Simulation summary

Calculations on RbTl₂InBr₄ in P2/m with DFT (LDA) yield a computed band gap of 1.91 eV. With RS-DDH, we obtain for Cs3TlF4 in R3m (-1% biaxial strain in the (0001) plane) a computed band gap of 6.90 eV. Calculations on TaNbCo₄Al₆ in I4/mmm with r2SCAN+SOC yield a computed band gap of 0.00 eV. With DFT (LDA), we obtain for AuCu4Ag in F-43m a computed band gap of 0.00 eV.